DFT results

At the r2SCAN+rVV10 level, RbICl [I4/mmm] shows a formation energy of -1.51 eV per atom.

At the r2SCAN+rVV10 level, Gd$_2$TeS$_2$ [Immm] shows a density of 5.45 g/cm³, an energy above competing phases of 32 meV/atom and a cohesive energy of 5.56 eV/atom.

According to r2SCAN+rVV10, AlSbO$_4$ [Cmmm] has a density of 5.81 g/cm³ and a cohesive energy of 5.37 eV/atom.

According to r2SCAN+rVV10, rhombohedral Pb$_3$(PO$_4$)$_2$ has a magnetic moment of 0.00 μB per atom.

According to r2SCAN, SnSe doped to 10^18 cm⁻³ with sodium, grown at 700 °C in 10^−2.5 bar of hydrogen with the anion chemical potential a fraction 1 of the way from the anion-poor to the anion-rich limit, and subsequently annealed at 275 °C has a log10 of the holes per cm³ of 20.40, an acceptor level of 0.00104 eV, a log10 of the compensating charge per cm³ of 15.56 and a supersaturation of -0.623 eV.

According to PBE (216 sites), NV⁻ in diamond with side Si has a zero-field splitting D of 2366 MHz, a rhombic splitting E of 247 MHz, a contact coupling a of ¹³C at C1 of 131 MHz and a dipolar coupling b of ¹³C at C1 of 19.2 MHz.

According to r2SCAN+rVV10, Cd2SCl2 [P-3m1] has a formation energy of -1.15 eV per atom.

According to r²SCAN, Li$_4$B$_3$N$_3$Te$_2$ [P321] has an electron effective mass of 0.76 electron masses.

At the r²SCAN level, Li$_6$SnGe$_2$O$_9$ [C2/m] shows a magnetic moment of 0.00 μB per atom.

At the G₀W₀@r2SCAN level, Li$_2$PdO$_2$ [Immm] shows a least direct gap by G0W0 from r2SCAN of 3.77 eV and an excess of the least direct gap over the band gap by G0W0 from r2SCAN of 0.42 eV.

According to r²SCAN, Y$_2$B$_2$Br [P-6m2] has a density of 5.56 g/cm³, a cohesive energy of 5.32 eV/atom and a states at Fermi level of 0.323 per eV per atom.

According to PBE, a (0001)-oriented LaThTc$_3$Os surface [P-3m1] (a different cut) has a surface energy of 1.40 J/m².